First-principles data

| Formula | Space group | System | Method | Remark | Result |
|---|---|---|---|---|---|
| Fe5Pt4Ni | P4/mmm | - | PET-OMat-S (machine-learned potential) | - | ΔHf -0.19 eV/atom |
| Na2ZnSnSe4 | I-42m | - | GW (G0W0@r2SCAN) | - | computed lowest direct bandgap 3.061 eV |
| CaGa2SSe3 | P1 | - | PBE0 | - | computed VBM–CBM gap 4.16 eV |
| Ca2Ag5Al2 | P4/mmm | - | PBEsol+SOC | doubtful | density of states within about 0.2 eV of the Fermi energy 0.476 states/eV per atom |
| Zr3Ti2VPd2 | C2 | - | HSE06 | doubtful: it includes the strain energy of another functional's geometry | ΔHf -0.27 eV/atom |
| Mo3CAs | Cmcm | - | r2SCAN | - | computed VBM–CBM gap 0.00 eV |
| Ti2Nb5 | R-3m | - | PBEsol | - | computed VBM–CBM gap 0.00 eV |
| FeGaO4 | P21/c | - | rMS-RPBEl | not the ground state | magnetic moment 0.50 μB/atom |
| AlTe2 | P-1 | - | LDA | - | computed VBM–CBM gap 0.17 eV |
| LiNbO3-type ZnTiO3 | - | +3.6% uniaxial strain along [0001], other dimensions held | rigid-ion Morse (force field) | - | E(ε) − E(0) 14.16 meV atom⁻¹; tension-positive uniaxial stress 12.17 GPa |
| SrPd2GaAl | I-4m2 | - | TM | - | density of states within about 0.2 eV of the Fermi energy 0.501 states/eV per atom |
| InGaP2 | P3m1 | +1.5% biaxial strain in the (0001) plane | GFN1-xTB (tight binding) | - | atomic volume 24.7 Å³ per atom |
| K2SiH6 | Fm-3m | - | PBEsol | - | computed VBM–CBM gap 1.82 eV |
| NbVS5 | P4/nmm | - | PET-MAD-S 1.6 (machine-learned potential) | - | atomic volume 25.6 Å³ per atom |
| LiBaTeF | P4/nmm | - | PET-MAD-S 1.6+D3(BJ) (machine-learned potential) | - | ΔHf -2.66 eV/atom |
| SrScAuSe3 | P2_1/m | - | r2SCAN | - | average nearest-neighbor distance at the 6-coordinate Sr site 3.158 Å |
| CuCrO2 | P63/mmc | +0.75% biaxial strain in the (0001) plane | LDA | - | magnetic moment 0.75 μB/atom |
| C36H30Te6 | P-1 | - | PBEsol | doubtful | me* 2.92 m_e |
| K3Ag3SbAs | R3m | - | PBEsol | - | atomic volume 28.4 Å³ per atom |
| FeIr9Cu2 | P4/mmm | - | PBEsol+DMFT | - | computed VBM–CBM gap 0.00 eV |
| AgInGa5 | P4/mmm | -1.2% biaxial strain in the (110) plane | HSE06 | - | computed VBM–CBM gap 0.00 eV |
| Zr4Ti4CuAg3 | Cm | - | r2SCAN | - | lattice parameter along the a axis 8.840 Å; unit-cell edge length b 8.832 Å; c-axis lattice parameter 6.163 Å; ρ 6.974 g/cc; mean NN distance 2.816 Å; β angle of the conventional unit cell 111.0 deg |
| LiAgSc2Se4 | I-4 | - | r2SCAN | doubtful | directional harmonic mean hole mass ⟨1/mh*⟩⁻¹ 1.903 m_e |
| MgZrSc5Sn | Amm2 | - | PBEsol | - | density of states within about 0.2 eV of the Fermi energy 1.637 states/eV per atom |